Calculated properties

DFT-r2SCAN gives an In atom (with a share of the trapped electrons; neighbours O at 2.16, 2.18, 2.18 and 2.34 Å; nearest metal Zn at 2.57 Å; 2.91 Å from the defect) at interstitial H (charge -1; as a hydroxyl; nearest metals Ga at 2.4 Å, Zn at 2.5 Å, Ga at 2.7 Å, In at 2.9 Å and Zn at 3.0 Å) in low-density non-crystalline InGaZnO₄ (mass density 5.53 g/cm³) (remark: such values missed their lab check, which had only other elements; a learned potential made the glass; metals trap two of the electrons, and in HSE06 such forms are almost never as stable as charge +1; includes a lasting rearrangement of the glass) an indium-115 quadrupolar coupling C_Q of -346 MHz and a ηQ of 0.28.